First-principles data

Within CCSD(T)//ωB97X-D3(BJ), the gas-phase dissociative ionization e⁻ + InMe(NH2)2 → In(NH2)2 + CH3⁺ + 2 e⁻ (remark: not checked against measurements) is found to have a thermochemical threshold at 0 K of 12.56 eV. the NSi2H6⁻ + ZrCl3 fragmentation channel in DEA to gaseous ZrCl3(NSi2H6) was studied in r2SCAN-D4//ωB97X-D3(BJ) (remark: not checked against measurements), where its thermochemical threshold at 0 K equals 1.59 eV. the electron-induced ion-pair dissociation of gaseous AlCl2(NC4H8) into the AlCl2⁻ anion and a rearranged NC4H8⁺ cation (ligand: pyrrolidino) was studied in r2SCAN-D4//ωB97X-D3(BJ) (remark: not checked against measurements), where its thermochemical threshold at 0 K equals 6.94 eV. Within B2GP-PLYP-D3(BJ)//ωB97X-D3(BJ), the gas-phase ion-pair formation e⁻ + AlMe2(NEt2) → AlMe(NEt2)⁺ + CH3⁻ + e⁻ (remark: not checked against measurements) is found to have a thermochemical threshold at 0 K of 9.27 eV. Within r2SCAN-D4//ωB97X-D3(BJ), the dissociative attachment of a free electron to ZnF2 (gas phase, products ZnF⁻ and F) (remark: not checked against measurements) is found to have a thermochemical threshold at 0 K of 3.20 eV. Within B2GP-PLYP-D3(BJ)//ωB97X-D3(BJ), the gas-phase dissociative electron attachment e⁻ + AlMe2(OAc) → AlMe(OAc) + CH3⁻ (remark: not checked against measurements) is found to have a thermochemical threshold at 0 K of 3.68 eV. Within PBE0-D3(BJ)//ωB97X-D3(BJ), the gas-phase dipolar dissociation e⁻ + TaCl → Ta⁺ + Cl⁻ + e⁻ (remark: not checked against measurements; includes a large, rough spin-orbit shift; a ground state's spin is unsure; an atom's spin-orbit lowering may be too small) is found to have a thermochemical threshold at 0 K of 8.21 eV. electron-impact cracking of IrHCl2 gas to IrCl2⁺ + H + 2e⁻ was studied in PBE0-D3(BJ)//ωB97X-D3(BJ) (remark: not checked against measurements), where its thermochemical threshold at 0 K equals 12.47 eV. Br⁺ fragment ion production via e⁻ + GaCl2Br → GaCl2 + Br⁺ + 2e⁻ in the gas phase was studied in ωB97M-V//ωB97X-D3(BJ) (remark: not checked against measurements), where its thermochemical threshold at 0 K equals 15.17 eV. the gas-phase electron-impact dissociative ionization GaH3(CO) + e⁻ → CO⁺ + GaH3 + 2e⁻ was studied in r2SCAN-D4//ωB97X-D3(BJ) (remark: not checked against measurements), where its thermochemical threshold at 0 K equals 14.25 eV. Within r2SCAN-D4//ωB97X-D3(BJ), the gas-phase dissociative ionization e⁻ + Ru(Me-amd)(CO)2 → Ru(Me-amd)(CO) + CO⁺ + 2 e⁻ (Me-amd: N,N'-dimethylacetamidinato) (remark: not checked against measurements) is found to have a thermochemical threshold at 0 K of 16.45 eV. the gas-phase dissociative ionization e⁻ + TiCl(NH2) → Ti(NH2) + Cl⁺ + 2 e⁻ was studied in ωB97M-V//ωB97X-D3(BJ) (remark: not checked against measurements), where its thermochemical threshold at 0 K equals 18.07 eV. Within ωB97M-V//ωB97X-D3(BJ), the electron-attachment-induced cleavage of vapor-phase MoSF into neutral MoF and the atomic sulfur anion (remark: not checked against measurements) is found to have a thermochemical threshold at 0 K of 2.31 eV. Within r2SCAN-D4//ωB97X-D3(BJ), the gas-phase dissociative electron attachment e⁻ + SiMeEt → SiMe⁻ + C2H5 (remark: not checked against measurements) is found to have a thermochemical threshold at 0 K of 1.71 eV. Within PBE0-D3(BJ)//ωB97X-D3(BJ), the gas-phase dissociative electron attachment e⁻ + MoO(acac)2 → Mo(acac)2⁻ (rearranged) + O (acac: acetylacetonato) (remark: not checked against measurements; a ground state's spin is unsure) is found to have a thermochemical threshold at 0 K of 5.13 eV. the gas-phase dissociative ionization e⁻ + YMe → Y + CH3⁺ + 2 e⁻ was studied in PBE0-D3(BJ)//ωB97X-D3(BJ) (remark: not checked against measurements; an atom's spin-orbit lowering may be too small), where its thermochemical threshold at 0 K equals 12.75 eV.